ωB97M-V/SMD//B3LYP-D4 predicts that the aqueous cleavage of the Si-Si bond of SiF-Si at a corner of a ten-atom cage cut from silicon and capped with H, as on a (111) face (a cluster model of silicon) by water (helped by H3PO4) (associative attack at 1 molar etchant, with 3 more water molecules included explicitly) (remark: this method missed its lab check; the change with temperature is unreliable) has a free energy of activation ΔG_act (80 °C, max. rise from reactants or any prior minimum) of 118.7 kJ mol⁻¹, a log10 of the Eyring rate constant per bond (s⁻¹) at 80 °C and 1 M etchant of -4.7, a free energy of activation ΔG_act (160 °C, max. rise from reactants or any prior minimum) of 135.9 kJ mol⁻¹ and a log10 of the Eyring rate constant per bond (s⁻¹) at 160 °C and 1 M etchant of -3.4.
optB88-vdW//rev-vdW-DF2 predicts that adsorbed SiH3CH3 on the Si-terminated (111) surface of C54-phase TiSi2 at a CH3 precoverage of 10.3 nm⁻² (1.36 nm² of surface per periodic cell) (remark: the same calculation in rev-vdW-DF2 missed its lab check on clean surfaces; the surface itself rearranges; the layer rearranges into a lower form than its reference; the layer has a lower arrangement that the search missed; may include a further rebuilding of the surface) has an E_ads (negative if bound) of -0.35 eV.